DFT results

1. dissociative electron ionisation of an isolated NbO(NH2)3 molecule into Nb(NH2)3⁺, atomic oxygen and 2 outgoing electrons: r2SCAN-D4//ωB97X-D3(BJ) (remark: not checked against measurements; a structure keeps a stray imaginary mode) 0 K thermochemical limit for the reaction 13.67 eV
2. electron-attachment-induced dissociation of gaseous RuBr into Br⁻ and a neutral ruthenium atom: PBE0-D3(BJ)//ωB97X-D3(BJ) (remark: not checked against measurements; includes a large, rough spin-orbit shift; an atom's spin-orbit lowering may be too small) 0 K thermochemical limit for the reaction -0.02 eV
3. gas-phase dissociative electron attachment e⁻ + MoCpH(CO) → MoCp(CO)⁻ + H: ωB97M-V//ωB97X-D3(BJ) (remark: not checked against measurements; a ground state's spin is unsure) 0 K thermochemical limit for the reaction 1.99 eV
4. the gas-phase dissociative electron attachment e⁻ + CuO2 → CuO + O⁻: ωB97M-V//ωB97X-D3(BJ) (remark: not checked against measurements; the double hybrid and the other functionals disagree; a ground state's spin is unsure) 0 K thermochemical limit for the reaction 1.06 eV
5. the gas-phase dissociative ionization e⁻ + In(OiPr)2 → In(OiPr)⁺ + OiPr + 2 e⁻: PBE0-D3(BJ)//ωB97X-D3(BJ) (remark: not checked against measurements) 0 K thermochemical limit for the reaction 9.27 eV
6. the gas-phase ion-pair formation e⁻ + ReF3 → ReF2⁺ + F⁻ + e⁻: ωB97M-V//ωB97X-D3(BJ) (remark: not checked against measurements) 0 K thermochemical limit for the reaction 10.57 eV
7. the gas-phase ion-pair formation e⁻ + ZrCl3(NHtBu) → ZrCl2(NHtBu)⁺ (rearranged) + Cl⁻ + e⁻: B2GP-PLYP-D3(BJ)//ωB97X-D3(BJ) (remark: not checked against measurements) 0 K thermochemical limit for the reaction 8.10 eV
8. Cl⁻ formation from gaseous BCl2(NH3) by electron-induced ion-pair dissociation, leaving BCl(NH3)⁺: PBE0-D3(BJ)//ωB97X-D3(BJ) (remark: not checked against measurements) 0 K thermochemical limit for the reaction 7.42 eV
9. gas-phase ion-pair formation e⁻ + SiMe3(CH2tBu) → SiMe3⁻ + CH2tBu⁺ (rearranged) + e⁻: r2SCAN-D4//ωB97X-D3(BJ) (remark: not checked against measurements) 0 K thermochemical limit for the reaction 9.19 eV
10. gas-phase dissociative ionization e⁻ + Rh(acac)(C2H4)2 → Rh(acac)(C2H4) + C2H4⁺ + 2 e⁻, acac: acetylacetonato: ωB97M-V//ωB97X-D3(BJ) (remark: not checked against measurements) 0 K thermochemical limit for the reaction 11.86 eV
11. gas-phase dissociative ionization e⁻ + SiH2(tBu) → SiH2 + tBu⁺ + 2 e⁻: B2GP-PLYP-D3(BJ)//ωB97X-D3(BJ) (remark: not checked against measurements) 0 K thermochemical limit for the reaction 9.11 eV
12. the gas-phase dissociative ionization e⁻ + GaFCl → GaCl⁺ + F + 2 e⁻: ωB97M-V//ωB97X-D3(BJ) (remark: not checked against measurements) 0 K thermochemical limit for the reaction 12.93 eV
13. ionizing electron–molecule collision e + Cu(OH) → OH + Cu⁺ + 2e in the gas phase: PBE0-D3(BJ)//ωB97X-D3(BJ) (remark: not checked against measurements) 0 K thermochemical limit for the reaction 10.91 eV
14. gas-phase DEA reaction SO2H2 + e⁻ → HSO2⁻ + H: CCSD(T)//ωB97X-D3(BJ) (remark: not checked against measurements) 0 K thermochemical limit for the reaction 0.43 eV
15. gas-phase dissociative ionization e⁻ + ZnEt(NEt2) → Zn(NEt2) + C2H5⁺ + 2 e⁻: B2GP-PLYP-D3(BJ)//ωB97X-D3(BJ) (remark: not checked against measurements) 0 K thermochemical limit for the reaction 11.05 eV
16. electron-impact cracking of IrH(CO)2 gas to IrH(CO)⁺ + CO + 2e⁻: B2GP-PLYP-D3(BJ)//ωB97X-D3(BJ) (remark: not checked against measurements) 0 K thermochemical limit for the reaction 10.61 eV
17. appearance of F⁺ from gaseous ClF2 under electron impact (co-products: ClF + 2 e⁻): B2GP-PLYP-D3(BJ)//ωB97X-D3(BJ) (remark: not checked against measurements) 0 K thermochemical limit for the reaction 18.06 eV
18. gas-phase dissociative ionization e⁻ + GaCl(NMe2) → Ga(NMe2) + Cl⁺ + 2 e⁻: B2GP-PLYP-D3(BJ)//ωB97X-D3(BJ) (remark: not checked against measurements) 0 K thermochemical limit for the reaction 15.35 eV
19. gas-phase ion-pair formation e⁻ + WO(NMe2) → WO⁺ + NMe2⁻ + e⁻: CCSD(T)//ωB97X-D3(BJ) (remark: not checked against measurements) 0 K thermochemical limit for the reaction 10.90 eV
20. gas-phase dissociative electron attachment e⁻ + ZnEt(NHtBu) → Zn(NHtBu) + C2H5⁻: B2GP-PLYP-D3(BJ)//ωB97X-D3(BJ) (remark: not checked against measurements) 0 K thermochemical limit for the reaction 3.27 eV
21. gas-phase dissociative ionization e⁻ + Ru(chd)(CO)2 → Ru(chd)(CO)⁺ + CO + 2 e⁻, chd: 1,3-cyclohexadiene: B2GP-PLYP-D3(BJ)//ωB97X-D3(BJ) (remark: not checked against measurements) 0 K thermochemical limit for the reaction 8.98 eV
22. the gas-phase dissociative ionization e⁻ + TiCl3(OPh) → TiCl2(OPh)⁺ + Cl + 2 e⁻: B2GP-PLYP-D3(BJ)//ωB97X-D3(BJ) (remark: not checked against measurements; a ground state's spin is unsure) 0 K thermochemical limit for the reaction 11.91 eV
23. electron-impact cracking of YCl3(PH3) gas to YCl3⁺ + PH3 + 2e⁻: B2GP-PLYP-D3(BJ)//ωB97X-D3(BJ) (remark: not checked against measurements) 0 K thermochemical limit for the reaction 11.57 eV
24. gas-phase dissociative electron attachment e⁻ + AlH3(SMe2) → AlH2(SMe2) + H⁻: PBE0-D3(BJ)//ωB97X-D3(BJ) (remark: not checked against measurements) 0 K thermochemical limit for the reaction 2.86 eV
25. the gas-phase dissociative ionization e⁻ + PH2(NMe2) → PH2 + NMe2⁺ + 2 e⁻: B2GP-PLYP-D3(BJ)//ωB97X-D3(BJ) (remark: not checked against measurements; a ground state's spin is unsure; the ion is taken intact, though it has a lower isomer) 0 K thermochemical limit for the reaction 11.57 eV
26. reaction Ir(NH2)2(g) + e⁻ → Ir(NH2)⁻(g) + NH2(g): r2SCAN-D4//ωB97X-D3(BJ) (remark: not checked against measurements) 0 K thermochemical limit for the reaction 2.72 eV
27. the gas-phase ion-pair formation e⁻ + As(SiMe3)Cl2 → As(SiMe3)Cl⁺ (rearranged) + Cl⁻ + e⁻: PBE0-D3(BJ)//ωB97X-D3(BJ) (remark: not checked against measurements) 0 K thermochemical limit for the reaction 7.55 eV
28. gas-phase electron-impact dissociative ionization Pb(OH)3 + e⁻ → OH⁺ + Pb(OH)2 + 2e⁻: ωB97M-V//ωB97X-D3(BJ) (remark: not checked against measurements) 0 K thermochemical limit for the reaction 13.86 eV
29. the gas-phase ion-pair formation e⁻ + Sn(CH2SiMe3)Cl3 → Sn(CH2SiMe3)Cl2⁺ + Cl⁻ + e⁻: r2SCAN-D4//ωB97X-D3(BJ) (remark: not checked against measurements) 0 K thermochemical limit for the reaction 7.48 eV
30. the gas-phase dissociative ionization e⁻ + SiMe3(iPr) → SiMe3 + iPr⁺ + 2 e⁻: ωB97M-V//ωB97X-D3(BJ) (remark: not checked against measurements) 0 K thermochemical limit for the reaction 10.92 eV
31. gas-phase ion-pair formation e⁻ + Ru(Me-amd)2(CO) → Ru(Me-amd)(CO)⁺ + Me-amd⁻ + e⁻, Me-amd: N,N'-dimethylacetamidinato: r2SCAN-D4//ωB97X-D3(BJ) (remark: not checked against measurements) 0 K thermochemical limit for the reaction 8.40 eV
32. gas-phase DEA channel Cu(O2CH)2 + e⁻ → Cu(O2CH) + O2CH⁻: r2SCAN-D4//ωB97X-D3(BJ) (remark: not checked against measurements) 0 K thermochemical limit for the reaction 0.59 eV